DFT results

* Zr5GeBi3 (P6_3/mcm): r²SCAN unscreened intraband plasma energy 2.63 eV, smallest eigenvalue of the unscreened plasma frequency tensor 2.29 eV, ħω of the lowest plasmon 17.03 eV, plasmonic quality factor −ε1/ε2 at 633 nm 0.03, percentage of solar radiation absorbed by an opaque slab 44 %, fraction of daylight transmitted by a 10-nm-thick film 28 %
* RbPuSnCl6 (P312): r2SCAN+U shortest Pu–Cl bond length 2.74 Å, shortest Sn–Cl bond length 2.85 Å, shortest Rb–Cl bond length 3.32 Å
* SrRaP6 (Cm): r²SCAN distance to the convex hull 54 meV per atom, cohesive energy 3.67 eV/atom, density 4.24 g/cm3, ΔEf with SOC -0.726 eV/atom
* VMg5O6 (C2/m): r2SCAN+U bulk modulus K 170 GPa